DFT results

r²SCAN+D3(BJ)-ATM gives C₁₆H₁₄IN₃S₂ (P1) (pressurized to 3 GPa) an electron effective mass m* of 2.91 m₀.
GAM predicts that PbTl2MoWO8 (R3m) (remark: doubtful) has an electron effective mass m* of 1.07 m₀.
LDA gives C₉H₃BCl₄F₂N₂ (P1̄) (pressurized to 3 GPa) an electron effective mass m* of 2.43 m₀.
LDA gives Cs₂Rb₂Au₂PAs (Pm) (remark: doubtful) an electron effective mass m* of 0.43 m₀.
LAK gives CdInGaGeN₄ (I4̄) ([100] axis strained uniaxially by -1%) an electron effective mass m* of 0.14 m₀.
TASK gives BaPdS₂ (Cmcm) an electron effective mass m* of 0.68 m₀.
rev-vdW-DF2 gives W₂MoS₄Te₂ (Cm) ([010] axis strained uniaxially by -1%) an electron effective mass m* of 0.62 m₀.
MGGAC predicts that AcCd₂BiO₆ (R3) (under biaxial strain of -1.2% in the (0001) plane) has an electron effective mass m* of 0.31 m₀.
GGA-PBEsol predicts that Cd₅Mg₂Te₇ (R3m) ([0001] axis strained uniaxially by -0.8%) has an electron effective mass m* of 0.08 m₀.
r²SCAN predicts that Cd4PbS3Te2 (Cm) has an electron effective mass m* of 0.47 m₀.
GGA-PBEsol predicts that BaAgBiTe₃ (P2₁/m) has an electron effective mass m* of 0.21 m₀.
optB88-vdW predicts that MgY₂SiO₆ (R3̄) has an electron effective mass m* of 1.24 m₀.